Simulation summary

1. YbNiSb [F$\bar{4}$3m], Al substituting for Ni (Al$_\text{Ni}$), substituted fraction x = 1/8: DFT-PBEsol (remark: doubtful) density of states within about 0.4 eV of the Fermi energy 4.631 states/eV per atom, M$_{tot}$ per cell 2.135 μ_B
2. BaEu$_3$H$_4$Cl$_4$ [I4mm]: DFT-PBEsol formation enthalpy -1.6 eV/atom
3. TiIrAl$_2$ [I$\bar{4}$m2]: DFT-PBEsol cell volume per atom 15 Å3/atom
4. RaCoO$_6$At [P312], neutral missing O atom (v$_\text{O}$), 27-atom supercell, referenced to the pure elements: r²SCAN-L (remark: doubtful: it includes the strain energy of another functional's geometry) E$_{form}$ 1.4 eV
5. Hg$_2$Zn$_4$S$_2$TeSe$_3$ [Cm]: Stillinger-Weber (force field) cell volume per atom 24 Å3/atom
6. AgAl$_3$As$_2$Te$_2$ [P$\bar{4}$m2], Cd substituting for Ag (Cd$_\text{Ag}$), substituted fraction x = 1/4: r²SCAN+D4 (remark: doubtful: it includes the strain energy of another functional's geometry) substitution energy E$_{sub}$ 0.7 eV
7. Sb$_4$STe$_5$ [Cm], 2D form, 2-layer slab: HSE06+D3 mean nearest-neighbour distance 2.852 angstrom, out-of-plane distance between the outermost atoms 17.83 angstrom, average interlayer spacing 10.31 angstrom
8. Cu2HgSnS4 [I-42m], Si substituting for S, 25% Si: r²SCAN+D3(BJ)-ATM calculated energy of the lowest unoccupied state relative to the highest occupied state 0.000 eV